Simulation summary

the third intermediate in the aqueous oxidation of the Cd-Te bond of Cd(OH)(H2O)2-TeH (a cluster model of CdTe) by Br2 (3 further explicit waters, etchant at 1 mol/L, multistep oxidation; at this point: with the bond whole and no new group other than water on the metal after the oxidant has split) was studied in ωB97M-V/SMD//B3LYP-D4, where its Wiberg bond index of the Cd–Te bond to the leaving group equals 0.31, its IAO charge on the central Cd atom equals 1.49 e and its net atomic charge of the leaving Te from IAO population analysis equals 0.40 e.